First-principles data

r²SCAN + T-matrix and Boltzmann transport predicts that lead at the magnesium position in periclase (MgO) (q = +2, defect density 1×10²⁰ cm⁻³, RTA at 300 K, without phonon-carrier scattering) (remark: this method missed its lab check on dopants that give free carriers; the defect's scattering is probably a little low) has a 50% accumulation frequency of the lattice thermal conductivity of 6.9 THz and a cutoff phonon mean free path for 50% accumulation of κ_lat of 19 nm.